DFT results

[LDA] Sr2TiMnO6 [No. 225], under biaxial strain of +2.4% in the (001) plane, other dimensions fixed: avg. NN distance r_NN = 2.061 Å, shortest Ti–neighbor distance in the first coordination shell = 1.926 Å, largest Ti–ligand distance in the first coordination shell = 1.977 Å
[LDA] Ta3VO10 [No. 6], same cell size and shape as Ta3NbO10: avg. NN distance r_NN = 1.865 Å, average V-site bond length (6 nearest neighbors) = 1.938 Å
[PBEsol] SnWO3, nanosheet: avg. NN distance r_NN = 2.040 Å, thickness between the outermost atoms = 5.075 Å, a = 4.864 Å, average W-site bond length (6 nearest neighbors) = 2.025 Å
[r²SCAN] HfWSi4 [No. 38], same cell size and shape as TiWSi4: avg. NN distance r_NN = 2.538 Å, average Hf-site bond length (10 nearest neighbors) = 2.692 Å
[PBE] SnSb2Te4, nanosheet, isotropic in-plane strain of +1.6%: avg. NN distance r_NN = 3.095 Å, thickness between the outermost atoms = 10.96 Å, shortest Te–neighbor distance in the first coordination shell = 3.031 Å, largest Te–ligand distance in the first coordination shell = 3.223 Å
[PBEsol] Pb2Cd3S4Se [No. 44], under biaxial strain of +1.5% in the (001) plane, other dimensions fixed: avg. NN distance r_NN = 2.657 Å, shortest Pb–neighbor distance in the first coordination shell = 2.835 Å, largest Pb–ligand distance in the first coordination shell = 2.932 Å
[PBEsol] hexagonal-diamond germanium, under biaxial strain of +1.5% in the (0001) plane, other dimensions fixed: avg. NN distance r_NN = 2.485 Å, shortest Ge–neighbor distance in the first coordination shell = 2.485 Å, largest Ge–ligand distance in the first coordination shell = 2.487 Å
[PBE] Ca3In2 [P4/mbm], on the lattice of Ca3Hg2: avg. NN distance r_NN = 3.203 Å, average In-site bond length (9 nearest neighbors) = 3.288 Å
[r²SCAN] Pb2SO5 [C2/m], +2% biaxial strain in the (001) plane, other dimensions held: avg. NN distance r_NN = 1.794 Å, shortest S–neighbor distance in the first coordination shell = 1.481 Å, largest S–ligand distance in the first coordination shell = 1.489 Å
[rev-vdW-DF2] ordered MoS0.5Se1.5 [No. 156], under biaxial strain of +3% in the (0001) plane, other dimensions fixed: avg. NN distance r_NN = 2.521 Å, shortest Mo–neighbor distance in the first coordination shell = 2.451 Å, largest Mo–ligand distance in the first coordination shell = 2.563 Å
[PBEsol] Al7GaN4P4 [No. 6], under +4.5% shear between [010] and [001]: avg. NN distance r_NN = 2.048 Å, shortest N–neighbor distance in the first coordination shell = 1.923 Å, largest N–ligand distance in the first coordination shell = 2.135 Å
[PBE] La7Ni3 [No. 186], under biaxial strain of +2% in the (10-10) plane, other dimensions fixed: avg. NN distance r_NN = 2.897 Å, shortest La–neighbor distance in the first coordination shell = 2.847 Å, largest La–ligand distance in the first coordination shell = 3.128 Å
[PBE] InS (indium monosulfide), nanosheet, same cell size and shape as InSe: avg. NN distance r_NN = 2.578 Å, thickness between the outermost atoms = 3.002 Å, average S-site bond length (3 nearest neighbors) = 2.583 Å
[PBEsol] GeTiO4 [No. 65], same cell size and shape as GeSiO4: avg. NN distance r_NN = 1.825 Å, average Ti-site bond length (6 nearest neighbors) = 1.866 Å
[LDA] Cs2TiF6 (cesium hexafluorotitanate) [No. 164], same cell size and shape as Cs2ZrF6: avg. NN distance r_NN = 2.138 Å, average Ti-site bond length (6 nearest neighbors) = 1.871 Å
[PBEsol] WMoGeSi3 [Pm], +2% biaxial strain in the (001) plane, other dimensions held: avg. NN distance r_NN = 2.595 Å, shortest W–neighbor distance in the first coordination shell = 2.593 Å, largest W–ligand distance in the first coordination shell = 2.720 Å
[LDA] Hg6S3SeTe2 [No. 156], same cell size and shape as Cd6S3SeTe2: avg. NN distance r_NN = 2.556 Å, average Hg-site bond length (4 nearest neighbors) = 2.605 Å
[PBE+D3(BJ)] ordered HfS1.5Se0.5 [No. 156], under +2.25% shear between [0001] and [11-20]: avg. NN distance r_NN = 2.562 Å, shortest Hf–neighbor distance in the first coordination shell = 2.532 Å, largest Hf–ligand distance in the first coordination shell = 2.669 Å
[PBE] orthorhombic bismuth metasilicate [No. 36], under +1.2% shear between [001] and [100]: avg. NN distance r_NN = 1.916 Å, shortest O–neighbor distance in the first coordination shell = 1.622 Å, largest O–ligand distance in the first coordination shell = 2.319 Å
[PBE] WCr3O8 [No. 6], under biaxial strain of -1.5% in the (001) plane, other dimensions fixed: avg. NN distance r_NN = 1.896 Å, shortest O–neighbor distance in the first coordination shell = 1.835 Å, largest O–ligand distance in the first coordination shell = 2.087 Å
[PBE] MoReS4, nanosheet, isotropic in-plane strain of +1%: avg. NN distance r_NN = 2.398 Å, thickness between the outermost atoms = 3.216 Å, shortest S–neighbor distance in the first coordination shell = 2.383 Å, largest S–ligand distance in the first coordination shell = 2.470 Å
[r²SCAN] Pt4Pd2GeSi2 [No. 71], uniaxial [010] strain of +3%, laterally clamped: avg. NN distance r_NN = 2.486 Å, shortest Ge–neighbor distance in the first coordination shell = 2.549 Å, largest Ge–ligand distance in the first coordination shell = 2.589 Å
[PBEsol] Cu3Ag3Sn2 [Pmm2], +2% biaxial strain in the (001) plane, other dimensions held: avg. NN distance r_NN = 2.765 Å, shortest Ag–neighbor distance in the first coordination shell = 2.784 Å, largest Ag–ligand distance in the first coordination shell = 3.048 Å
[PBE] ordered InTe0.5Se0.5, nanosheet, isotropic in-plane strain of -1%: avg. NN distance r_NN = 2.770 Å, thickness between the outermost atoms = 5.521 Å, shortest Te–neighbor distance in the first coordination shell = 2.840 Å, largest Te–ligand distance in the first coordination shell = 2.840 Å